We ran r2SCAN, harmonic on Ti$_{2}$Sc$_{6}$N$_{7}$ [Fm$\bar{3}$m] (element: Ti) and found that its r2SCAN frequency of the lowest optical mode at Γ (negative values denote imaginary frequencies) is 178 cm^-1, its highest q = 0 phonon frequency from the analytic part of the r2SCAN dynamical matrix is 627 cm^-1, its r2SCAN frequency of the softest cell-doubling mode (imaginary shown as negative) is 145 cm^-1, its r²SCAN minimum phonon frequency (negative if imaginary, otherwise set to 0) is 0 cm^-1, its highest frequency in the r²SCAN phonon dispersion is 627 cm^-1 and its avg. phonon freq. (DFT, r2SCAN) is 367 cm^-1.

When AlTcGe [P4/nmm] (temperature: 300) is calculated with Boltzmann equation in PET-MAD, on a structure that the potential relaxed and DFT didn't, the relative coherence contribution to the lattice thermal conductivity at 300 K (BTE, machine-learned potential) is 1.43 %, the relative contribution of four-phonon processes to the scattering of heat-carrying modes at 300 K, from the Boltzmann transport equation with a machine-learned potential is 7.1 %, the Λ$_{50}$ at 300 K (phonon BTE, MLIP) is 21.8 nm, the lattice thermal conductivity along the a axis at 300 K from the Boltzmann transport equation with a machine learning interatomic potential is 17.37 W m-1 K-1, the MLIP-based phonon thermal conductivity in the b direction at 300 K from Boltzmann transport theory is 17.37 W m-1 K-1 and the lattice thermal conductivity along the c axis at 300 K (BTE, MLIP) is 11.49 W m-1 K-1.